Computed values

compound; symmetry; case; functional; result
SrNi₄O₈; R3̄m; N substitutional on O (NO) (site 2 of 2), on 1 of 16 sublattice sites; PBEsol; "a-axis lattice constant 5.616 angstrom; unit cell dimension c 17.58 angstrom; mean distance between the dopant and its 3 nearest neighbours 1.857 angstrom; ΔV_atom/V_atom -0.491 %"
Ba₄In₂O; I4₁/amd; (001) facet, t_film = 22.8 Å; HSE06; density of states within about 0.2 eV of the Fermi energy 0.654 states/eV per atom
Na₃Cu₃P₂Se₂S₆; P1; -; r²SCAN; formation energy referenced to the P1 phases of Na₃Cu₃P₂S₈ and Na₃Cu₃P₂Se₈ 1.555 meV per atom
TiW₃; R3̄m; (0001) facet, t_film = 5.5 Å; v2-sregTM; density of states within about 0.2 eV of the Fermi energy 1.153 states/eV per atom
ScAl3N4; Amm2; P substituting for N (next to 4 Al), 1 in 32; HSE06; "theoretical largest spacing between adjacent energy levels near the Fermi level 3.341 eV; theoretical HOMO-LUMO gap 3.341 eV"
TlAsTe₂; R3m; neutral missing Te atom (VTe) (site 2 of 2), supercell of 28 atoms; r²SCAN; "mean radial shift ⟨Δr⟩ of the defect's first neighbours (negative if inward) 0.252 angstrom; largest displacement of a host atom 0.313 angstrom"
Sc₂AsSe; R3̄m; -; MACE-MPA-0 (machine-learned potential); lowest zone-centre optic mode frequency (negative when imaginary) 136.1 1/cm
La₅Ag₄Cu; P4/mmm; -; PBEsol; density of states within about 0.2 eV of the Fermi energy 1.087 states/eV per atom
Mn₄LiCo₇Si₄; Fd3̄m; dopants far apart; SevenNet-0 (machine-learned potential); energy of the pair relative to the two isolated defects -0.204 eV
ZrAuGaSn; Pmmm; -; r²SCAN+SOC; density of states within about 0.4 eV of the Fermi energy 0.415 states/eV per atom
L12 MnPt3; Pm-3m; Ni substituting for Pt, 1 in 24; PBEsol; substitutional energy 0.32 eV
CaPtAuAl₂; Fmm2; -; r²SCAN-L; density of states within about 0.4 eV of the Fermi energy 0.478 states/eV per atom
NbRuCu; I4mm; (110) facet, t_film = 6.8 Å; PBEsol; density of states within about 0.2 eV of the Fermi energy 0.829 states/eV per atom
Ti₂NbTaCo₄Si₄; Pmm2; -; HSE06; volume 13.0 Å³ per atom
In₃Ga₃Al₂P₈; P222; -; r²SCAN; "theoretical largest spacing between adjacent energy levels near the Fermi level 1.683 eV; theoretical HOMO-LUMO gap 1.683 eV"
Zr₄PtCu; P4/mmm; (110) facet, t_film = 7.0 Å; r²SCAN; "mean nearest-neighbour distance 2.761 angstrom; separation of the film's two opposite outermost atomic planes 4.631 angstrom; minimum atomic pair distance r_min 2.708 angstrom"